Calculated properties

- Be2GaO2(BO3) in Imma: r²SCAN static dielectric constant κ 12.9
- InSb2O6 in P-31m, (0001) surface: r²SCAN+rVV10 specific surface energy 0.17 J/m2
- BeWSiO6 in P312, trigonal: r²SCAN cell volume per atom 8.5 Å³ per atom
- orthorhombic perovskite SmFeO3: r²SCAN+U (remark: 4f levels left out) calculated smallest valence-to-conduction band separation at the same k-point 2.67 eV; vs experimental value: optical gap 2.06 eV
- rock-salt YN: a photodiode's simulation (drift-diffusion, with HSE06's gap and carriers and r²SCAN's spectrum) bandwidth-efficiency product (BEP) 0.00 GHz, QE at 850 nm 0.00 %
- andalusite (Al2SiO5): HSE06 magnetic moment 0.00 Bohr magnetons per atom
- BaMgSn in P4/nmm, tetragonal: r²SCAN formation energy -0.70 eV/atom
- MgTi(PO4)2 in C2/m, monoclinic: r²SCAN formation energy -2.78 eV/atom